HSE06, on r²SCAN's cells gives double perovskite Sr<sub>2</sub>CaMoO<sub>6</sub> a HSE06 gap pressure coefficient ∂E<sub>g</sub>/∂p of 13.6 meV per GPa and a HSE06 band gap volume deformation potential of -1.71 eV. HSE06, on r²SCAN's cells predicts that cubic perovskite CaTiO<sub>3</sub> has a HSE06 gap pressure coefficient ∂E<sub>g</sub>/∂p of 12.1 meV per GPa and a HSE06 band gap volume deformation potential of -2.35 eV.